At the GGA-PBEsol level, VSi in P213 shows a volume of 12.9 Å³/atom.
At the GGA-PBEsol level, Cd$_4$HgZnTe$_6$ (cadmium mercury zinc telluride) in No. 156 (remark: without LO-TO splitting) shows a highest zone-center phonon of 181 cm-1.